Mo (Im3̄m), substitutional-interstitial Mg-C pair (Mg on the Mo site), 108-site supercell, 2.24 Å apart, sharing 4 host neighbours, C beside 5 Mo by r2SCAN => shortest C-Mo interatomic distance 1.94 Å